First-principles data

* baddeleyite (ZrO$_2$), zirconium-site technetium, charge 0, spin 3/2, about C1 symmetry, nucleus: O with 3 Zr at 2.08 to 2.16 Å, 2.77 Å from the atom with the most spin: r²SCAN on HSE06 geometries (remark: in a test radical the isotropic part was over 25% off the all-electron value) a$_{iso}$(¹⁷O) -6.74 MHz, anisotropic part b of the ¹⁷O hyperfine interaction (A∥ = a$_{iso}$ + 2b) -1.81 MHz
* biaxially strained H-covered Si(001)-(2×1), ε = +1.5%, neutral N atom on Si's site, cell cross-section 2.44 nm² parallel to the surface: HSE06-D3(BJ)//r²SCAN+rVV10 (remark: r2SCAN+rVV10 missed its lab check; includes a rearrangement of the surface) ΔE$_{seg}$ (L9 → L3, trough site between dimer rows), <0 favourable 0.30 eV, energy of the atom in the third layer under a dimer row relative to the ninth layer -0.58 eV, fourth-layer segregation energy between the dimer rows, referenced to the ninth layer, negative if favourable 0.24 eV, ΔE(9→4) under a dimer row, negative when favorable -0.30 eV, segregation energy from the ninth to the sixth atomic layer, negative if favourable 0.00 eV